Compound & Space group & Case & Theory & Remark & Result \\
\hline
TaNbN2 & P3m1 & Ti substituting for Nb (site 4 of 4), 25% Ti & HISS & - & density of states within about 0.4 eV of the Fermi level 0.152 states/eV per atom \\
Li$_{2}$NiCuO$_{4}$ (lithium nickel copper oxide) & P2/m & substitutional Co on the Ni site (Co$_\text{Ni}$), on 1 of 4 sublattice sites & r2SCAN & - & density of states within about 0.4 eV of the Fermi level 0.192 states/eV per atom; spin polarisation near the Fermi level 5.19 %; net spin moment of the cell 1.814 μB; largest spin moment on one atom 0.404 μB \\
ordered In$_{2.5}$Ga$_{0.5}$S$_{4}$ & I$\bar{4}$ & neutral In vacancy defect (v$_\text{In}$) (6-fold site), 28-atom supercell & v2-sregTM & - & density of states within about 0.4 eV of the Fermi level 0.113 states/eV per atom \\
TiVO$_{3}$ (titanium vanadium oxide) & P1 & - & PBEsol & not the ground state & density of states within about 0.4 eV of the Fermi level 0.513 states/eV per atom; spin polarisation near the Fermi level 21.59 %; largest spin moment on one atom 1.176 μB \\